We ran DFT-HSE06 on tetragonal HgZn4S5 [I-4] and found that its valence band complexity factor N_v*K* from HSE06 is 2.4, its m_h* in the lightest direction (HSE06) is 0.87 m0, its HSE06 hole effective mass along the heaviest direction is 0.87 m0, its HSE06 minimum direct VB1–VB2 splitting near the VBM is 0.00 eV, its assured N_v*K* for holes (HSE06) is 2.4 and its assured hole density-of-states effective mass (HSE06) is 1.54 m0.

We ran DFT-HSE06 on TlTaSe3 [Pnma] and found that its valence band complexity factor N_v*K* from HSE06 is 2.5, its m_h* in the lightest direction (HSE06) is 0.84 m0, its HSE06 hole effective mass along the heaviest direction is 3.29 m0, its HSE06 minimum direct VB1–VB2 splitting near the VBM is 0.00 eV, its assured N_v*K* for holes (HSE06) is 2.5 and its assured hole density-of-states effective mass (HSE06) is 2.40 m0.

We ran DFT-HSE06 on orthorhombic BaYAgSe3 [Cmcm] and found that its valence band complexity factor N_v*K* from HSE06 is 0.9, its m_h* in the lightest direction (HSE06) is 0.38 m0, its HSE06 hole effective mass along the heaviest direction is 1.06 m0, its HSE06 minimum direct VB1–VB2 splitting near the VBM is 0.09 eV, its assured N_v*K* for holes (HSE06) is 0.9 and its assured hole density-of-states effective mass (HSE06) is 0.54 m0.

We ran DFT-HSE06 on monoclinic In2GeS4 [C2/m] and found that its valence band complexity factor N_v*K* from HSE06 is 4.9, its m_h* in the lightest direction (HSE06) is 0.29 m0, its HSE06 hole effective mass along the heaviest direction is 2.63 m0, its HSE06 minimum direct VB1–VB2 splitting near the VBM is 1.17 eV, its assured N_v*K* for holes (HSE06) is 1.9 and its assured hole density-of-states effective mass (HSE06) is 0.73 m0.

When cubic InGa3Sb4 [P-43m] is calculated with DFT-HSE06, the valence band complexity factor N_v*K* from HSE06 is 1.7, the m_h* in the lightest direction (HSE06) is 0.31 m0, the HSE06 hole effective mass along the heaviest direction is 0.31 m0, the HSE06 minimum direct VB1–VB2 splitting near the VBM is 0.00 eV, the assured N_v*K* for holes (HSE06) is 1.7 and the assured hole density-of-states effective mass (HSE06) is 0.44 m0.

We ran DFT-HSE06 on rhombohedral thallium bismuth sulfide [R-3m] and found that its valence band complexity factor N_v*K* from HSE06 is 0.8, its m_h* in the lightest direction (HSE06) is 0.20 m0, its HSE06 hole effective mass along the heaviest direction is 0.30 m0, its HSE06 minimum direct VB1–VB2 splitting near the VBM is 1.72 eV, its assured N_v*K* for holes (HSE06) is 0.8 and its assured hole density-of-states effective mass (HSE06) is 0.20 m0.

When tetragonal barium tritelluride [P-421m] is calculated with DFT-HSE06, the valence band complexity factor N_v*K* from HSE06 is 5.7, the m_h* in the lightest direction (HSE06) is 1.26 m0, the HSE06 hole effective mass along the heaviest direction is 1.49 m0, the HSE06 minimum direct VB1–VB2 splitting near the VBM is 0.04 eV, the assured N_v*K* for holes (HSE06) is 1.5 and the assured hole density-of-states effective mass (HSE06) is 2.35 m0.

We ran DFT-HSE06 on iridarsenite (iridium diarsenide) [P21/c] and found that its valence band complexity factor N_v*K* from HSE06 is 2.9, its m_h* in the lightest direction (HSE06) is 0.31 m0, its HSE06 hole effective mass along the heaviest direction is 0.57 m0, its HSE06 minimum direct VB1–VB2 splitting near the VBM is 0.06 eV, its assured N_v*K* for holes (HSE06) is 1.3 and its assured hole density-of-states effective mass (HSE06) is 0.62 m0.

When stannite Cu2HgSiTe4 is calculated with DFT-HSE06, the valence band complexity factor N_v*K* from HSE06 is 1.9, the m_h* in the lightest direction (HSE06) is 0.37 m0, the HSE06 hole effective mass along the heaviest direction is 0.42 m0, the HSE06 minimum direct VB1–VB2 splitting near the VBM is 0.00 eV, the assured N_v*K* for holes (HSE06) is 1.9 and the assured hole density-of-states effective mass (HSE06) is 0.60 m0.

We ran DFT-HSE06 on Cu2MgSnTe4 [I-42m] and found that its valence band complexity factor N_v*K* from HSE06 is 1.7, its m_h* in the lightest direction (HSE06) is 0.46 m0, its HSE06 hole effective mass along the heaviest direction is 0.50 m0, its HSE06 minimum direct VB1–VB2 splitting near the VBM is 0.01 eV, its assured N_v*K* for holes (HSE06) is 1.7 and its assured hole density-of-states effective mass (HSE06) is 0.68 m0.

When tetragonal Zn2GeSiAs4 [I-4] is calculated with DFT-HSE06, the valence band complexity factor N_v*K* from HSE06 is 1.0, the m_h* in the lightest direction (HSE06) is 0.30 m0, the HSE06 hole effective mass along the heaviest direction is 0.42 m0, the HSE06 minimum direct VB1–VB2 splitting near the VBM is 0.07 eV, the assured N_v*K* for holes (HSE06) is 1.0 and the assured hole density-of-states effective mass (HSE06) is 0.36 m0.

When rhombohedral CdGa4As4S [R3m] is calculated with DFT-HSE06, the valence band complexity factor N_v*K* from HSE06 is 1.5, the m_h* in the lightest direction (HSE06) is 0.22 m0, the HSE06 hole effective mass along the heaviest direction is 10.77 m0, the HSE06 minimum direct VB1–VB2 splitting near the VBM is 0.16 eV, the assured N_v*K* for holes (HSE06) is 1.5 and the assured hole density-of-states effective mass (HSE06) is 0.43 m0.

We ran DFT-HSE06 on CaZn2As2 [P-3m1] and found that its valence band complexity factor N_v*K* from HSE06 is 0.9, its m_h* in the lightest direction (HSE06) is 0.30 m0, its HSE06 hole effective mass along the heaviest direction is 0.50 m0, its HSE06 minimum direct VB1–VB2 splitting near the VBM is 0.05 eV, its assured N_v*K* for holes (HSE06) is 0.9 and its assured hole density-of-states effective mass (HSE06) is 0.33 m0.

We ran DFT-HSE06 on tetragonal Ga4SnSb2Te [I-42m] and found that its valence band complexity factor N_v*K* from HSE06 is 1.9, its m_h* in the lightest direction (HSE06) is 0.31 m0, its HSE06 hole effective mass along the heaviest direction is 0.31 m0, its HSE06 minimum direct VB1–VB2 splitting near the VBM is 0.00 eV, its assured N_v*K* for holes (HSE06) is 1.9 and its assured hole density-of-states effective mass (HSE06) is 0.47 m0.

We ran DFT-HSE06 on B3 beryllium selenide and found that its valence band complexity factor N_v*K* from HSE06 is 2.1, its m_h* in the lightest direction (HSE06) is 0.54 m0, its HSE06 hole effective mass along the heaviest direction is 0.54 m0, its HSE06 minimum direct VB1–VB2 splitting near the VBM is 0.00 eV, its assured N_v*K* for holes (HSE06) is 2.1 and its assured hole density-of-states effective mass (HSE06) is 0.90 m0.

We ran DFT-HSE06 on In2GeSe4 [C2/m] and found that its valence band complexity factor N_v*K* from HSE06 is 4.1, its m_h* in the lightest direction (HSE06) is 0.22 m0, its HSE06 hole effective mass along the heaviest direction is 1.96 m0, its HSE06 minimum direct VB1–VB2 splitting near the VBM is 0.94 eV, its assured N_v*K* for holes (HSE06) is 1.6 and its assured hole density-of-states effective mass (HSE06) is 0.56 m0.